At the DFT (r2SCAN) level, Gd3Pd6Ga2 (space group Im-3m) shows an enthalpy of formation of -0.84 eV per atom.

According to r²SCAN+rVV10, TiCu3 (space group No. 225) has an enthalpy of formation of -0.07 eV per atom.

At the DFT (r2SCAN) level, MnB4 (space group Pnnm) shows an enthalpy of formation of -0.23 eV per atom.

According to HSE06+D3, MgZnC8O8N12H20Cl4 (space group No. 2) has an enthalpy of formation of -0.77 eV per atom.